DFT results

DD-RSH-CAM gives Pd replacing In in ordered In0.25Al0.75P (#215) (ordered phase of the alloy) a nearest-neighbor Pd-P distance (charge state -2) of 2.39 angstrom and an off-center distance of the Pd dopant, charge state -2 of 0.01 angstrom.